Simulation summary

Sr6Bi2O11 (No. 1)
functional: r²SCAN
cell volume per atom: 16.3 Å^3/atom